{"formula": "Al9Co2Rb", "sg": "P6/mmm", "xc": "r2SCAN", "net magnetization [μ_B/atom]": 0.00}
{"formula": "YNiGe2", "sg": "Cmcm", "case": "(131) surface", "xc": "RPBE", "O adsorption energy (RPBE) [eV]": -0.816}
{"formula": "MgAl2SiN4", "sg": "I-42m", "case": "(102) surface", "xc": "r2SCAN+rVV10", "surface formation energy [J m⁻²]": 2.61}
{"formula": "NiLuP(11-28) slab", "sg": "P6_3/mmc", "case": "without spin polarization", "xc": "r2SCAN", "electron work function [eV]": 3.72}
{"formula": "TiTa2W2Cu2", "sg": "I4/mmm", "xc": "r2SCAN", "formation energy [eV per atom]": 0.21}
{"formula": "Al3YN4", "sg": "Cm", "xc": "LDA", "volume per atom [A^3/atom]": 11.9}
{"formula": "Gd4Si3S12", "sg": "P2_1/c", "xc": "r2SCAN", "calculated bandgap [eV]": 2.32}
{"formula": "ZnHf", "sg": "Pm-3m", "xc": "r2SCAN", "density ρ [g/cm³]": 11.48, "atomisation energy per atom [eV per atom]": 4.15, "electronic density of states at the Fermi level N(EF) [per eV per atom]": 0.232}
{"formula": "Ga7AlBi8", "sg": "F-43m", "xc": "r2SCAN+rVV10", "net magnetization [μ_B/atom]": 0.00}
{"formula": "InAg2CsS3", "sg": "P2_1/c", "xc": "G0W0 with spin-orbit coupling", "calculated bandgap [eV]": 2.18}
{"formula": "Sn2Te3", "sg": "R-3m", "xc": "r2SCANh", "volume per atom [A^3/atom]": 32.6}
{"formula": "Zn4Ag7Mg", "sg": "Cmmm", "xc": "r2SCAN", "formation energy [eV per atom]": -0.06}